Simulation summary

La2AgSi3 in Fmmm, no. 69, (111) surface; RPBE; non-dissociative N2 adsorption energy with the RPBE functional -0.16 eV
Ru5Ir4 in I4/mmm, (301) surface; RPBE; non-dissociative N2 adsorption energy with the RPBE functional -0.29 eV
Li2CuP in P63/mmc, no. 194, (0001) surface; RPBE; non-dissociative N2 adsorption energy with the RPBE functional -0.17 eV
Ru2Ir3 in C2/c, no. 15, (20-1) surface; RPBE; non-dissociative N2 adsorption energy with the RPBE functional -0.35 eV
CoNiSi in Pnma, no. 62, (210) surface; RPBE; non-dissociative N2 adsorption energy with the RPBE functional -0.58 eV
V3Zn in Pm-3n, no. 223, (211) surface; RPBE; non-dissociative N2 adsorption energy with the RPBE functional -2.50 eV
Hf3TiN2 in Amm2, no. 38, (001) surface; RPBE; non-dissociative N2 adsorption energy with the RPBE functional -1.87 eV
Mn11Pb8 in Pnma, no. 62, (100) surface; RPBE; non-dissociative N2 adsorption energy with the RPBE functional -0.68 eV
orthorhombic Y3Ge5, (031) surface; RPBE; non-dissociative N2 adsorption energy with the RPBE functional -0.23 eV
LaCu4Si2 in Cmmm, (041) surface; RPBE; non-dissociative N2 adsorption energy with the RPBE functional -0.13 eV
Y4Bi2O in I4/mmm, no. 139, (112) surface; RPBE; non-dissociative N2 adsorption energy with the RPBE functional -1.69 eV
NbSi in Cmcm, no. 63, (111) surface; RPBE; non-dissociative N2 adsorption energy with the RPBE functional -0.28 eV